{"formula": "Ag9Cu8Ga21O36", "sg": "P-3m1", "xc": "r²SCAN", "enthalpy of formation [eV per atom]": -1.52}
{"formula": "cubic CLu3Si", "sg": "Pm-3m", "xc": "r²SCAN", "volume per atom [Å³/atom]": 19.9}
{"formula": "SrTh2N2F4", "sg": "I4/mmm", "case": "temperature: 300", "xc": "Boltzmann equation in r²SCAN", "directionally averaged lattice thermal conductivity κL at 300 K from the r2SCAN phonon BTE [W m-1 K-1]": 6.53}
{"formula": "KMgP", "sg": "P4/nmm", "xc": "HSE", "calculated band gap [eV]": 2.50}